{"compound": "NiLi₂Ge(110)", "space_group": "F4̄3m", "system": "slab: large", "method": "the study of adsorption in BEEF-vdW (on RPBE's structures)", "BEEF-vdW ensemble uncertainty in the N adsorption energy [eV]": 0.36}